Simulation summary

Crystal, Symmetry, Method, Tuned fraction of short-range exact exchange [%], Second central moment of the Wannier function used in the tuning procedure [Å²]
Ag2ZnSiS4, Pc, an optimally tuned hybrid (PBE-based), 30.2, 2.26
pyrochlore Lu2Ti2O7, -, an optimally tuned hybrid (PBE-based), 23.6, 1.15
BaHgSe2, Pmc21, an optimally tuned hybrid (PBE-based), 33.8, 2.92
SrBe2N2, I4/mcm, an optimally tuned hybrid (PBE-based), 23.9, 1.88
PbS, Cmcm, an optimally tuned hybrid (PBE-based), 22.9, 4.05
SrGe(PO4)2, C2/c, an optimally tuned hybrid (PBE-based), 36.4, 0.94
SrGaSiH, P3m1, an optimally tuned hybrid (PBE-based), 9.9, 4.81
In3GaP4, P-43m, an optimally tuned hybrid (PBE-based), 21.8, 3.61
BaCaGa4O8, Imm2, an optimally tuned hybrid (PBE-based), 28.2, 1.13
Ag3CuCl4, Pmn21, an optimally tuned hybrid (PBE-based), 32.0, 3.05
corundum-type In2O3, -, an optimally tuned hybrid (PBE-based), 22.4, 1.37
K4Hf5O12, P-3m1, an optimally tuned hybrid (PBE-based), 28.1, 1.17
SbAs3Se6, P21/m, an optimally tuned hybrid (PBE-based), 21.7, 3.54
CaGa2O4, P21/c, an optimally tuned hybrid (PBE-based), 28.9, 1.04
ottemannite Sn2S3, -, an optimally tuned hybrid (PBE-based), 21.5, 2.61
BiInS3, Cmc21, an optimally tuned hybrid (PBE-based), 20.9, 3.79
LuWN3, R3c, an optimally tuned hybrid (PBE-based), 13.6, 2.01
Rb2Te3, Pnma, an optimally tuned hybrid (PBE-based), 36.0, 2.97
WMoO6, Amm2, an optimally tuned hybrid (PBE-based), 20.4, 1.14
Bi4Si3O12, I-43d, an optimally tuned hybrid (PBE-based), 27.6, 0.99
MgTa2O6, P42/mnm, an optimally tuned hybrid (PBE-based), 25.8, 1.07
Cu2HfSe3, Cc, an optimally tuned hybrid (PBE-based), 24.7, 3.63
La3BiO6, R-3, an optimally tuned hybrid (PBE-based), 21.3, 1.45
Sr3Ge2O7, P21/c, an optimally tuned hybrid (PBE-based), 28.9, 1.11
RbAgHfTe3, P21/m, an optimally tuned hybrid (PBE-based), 29.5, 3.46
zinc-blende GaN, F-43m, an optimally tuned hybrid (PBE-based), 21.5, 2.08
La5B4N9, Pbcm, an optimally tuned hybrid (PBE-based), 16.1, 2.37
Ag2BiO3, Pnn2, an optimally tuned hybrid (PBE-based), 14.8, 1.20
Ba2Ag2Te3, C2/m, an optimally tuned hybrid (PBE-based), 37.3, 3.54
La2Ti2SiO9, C2/m, an optimally tuned hybrid (PBE-based), 22.6, 1.35
Ba2P2Se6, P21/c, an optimally tuned hybrid (PBE-based), 34.8, 4.29
SbSiTe3, R-3, an optimally tuned hybrid (PBE-based), 21.6, 4.97